Calculated properties

DFT (r2SCAN) run on monoclinic Hf2FeGe2 (C2/m, #12) finished: sizes of spin moments (with spin-orbit coupling, Fe) = 2.05 μB
r2SCAN+rVV10 run on monoclinic Tl2NpGeSe4 (P2/m, #10) finished: sizes of spin moments (with spin-orbit coupling, Np) = 2.92 μB
r2SCAN+U run on triclinic Ag4MgMo2Te8O24 (P1, #1) finished: sizes of spin moments (with spin-orbit coupling, Mo) = 0.43 μB
r2SCAN+rVV10 run on monoclinic MnFeTe4 (C2/m, #12) finished: sizes of spin moments (with spin-orbit coupling, Mn) = 3.65 μB, net spin moment (with spin-orbit coupling) = 3.36 μB per formula unit
r2SCAN+U+rVV10 run on trigonal CsBiVCl6 (P312, #149) finished: sizes of spin moments (with spin-orbit coupling, V) = 2.50 μB, net spin moment (with spin-orbit coupling) = 2.99 μB per formula unit
DFT (r2SCAN) run on tetragonal YZrPb (P4/nmm, #129) finished: sizes of spin moments (with spin-orbit coupling, Zr) = 0.25 μB
r2SCAN+rVV10 run on Pu2NI3 (C2/m) finished: sizes of spin moments (with spin-orbit coupling, N) = 0.20 μB, net spin moment (with spin-orbit coupling) = 9.71 μB per formula unit
r2SCAN+rVV10 run on orthorhombic Fr2CrVS4 (Fddd, #70) finished: sizes of spin moments (with spin-orbit coupling, Cr) = 2.66 μB, sizes of spin moments (with spin-orbit coupling, V) = 1.01 μB